crystal; system; method; remark; shortest bond from adsorbate Al to surface Mo [Å]; shortest bond from adsorbate Cl to surface Mo [Å]; largest change in Al-Cl bond length on adsorption [Å]; largest change in Al-C bond length on adsorption [Å]; largest change in C-H bond length on adsorption [Å]
AlMe2Cl on clean Mo(110); coverage 0.89 per nm², intact; r2SCAN+rVV10; at best metastable, as a reacted form is lower in r2SCAN+rVV10; 2.71; 2.60; 0.186; 0.046; 0.021